Computed values

compound  space group  system  method  result
Co3Ga2Ge  Cmmm  +1.2% shear strain between [100] and [001]  DFT-r2SCAN  total magnetic moment per atom 0.32 Bohr magnetons per atom
Ba2LaSbO6  R-3, rhombohedral  -  SevenNet-l3i5+D3(BJ) (machine-learned potential)  V/N 16.3 Å^3/atom
TaRhIr2  P4/mmm, tetragonal  -  DFT-r2SCAN  near-Fermi-level density of states (DOS, window half-width ≈ 0.2 eV) 0.352 states/eV per atom; mean carrier speed at the Fermi energy 6.448 10⁵ m/s; isotropically averaged Drude plasma energy 5.388 eV; free-carrier plasma energy in the ab plane 5.473 eV; c-axis unscreened plasma energy 5.214 eV; direction-averaged resistivity scaling figure of merit (ρ0λ) 12.47 10⁻¹⁶ Ω m²
ScAuSe2  R3m  -  HLE17  electron band mass 0.64 m_0